potassium chromium disulfide (P3̄m1, no. 164)
functional: r²SCAN
formation enthalpy: -1.24 eV per atom

Cu₄Rh₃ (I4/mmm, no. 139)
functional: HSE06
formation enthalpy: 0.04 eV per atom

AgZnGa (P3m1)
functional: PET-OMat-S (machine-learned potential)
formation enthalpy: -0.01 eV per atom

SrZn2Al2 (I4/mmm)
functional: PET-OMAD-S (machine-learned potential)
formation enthalpy: -0.29 eV per atom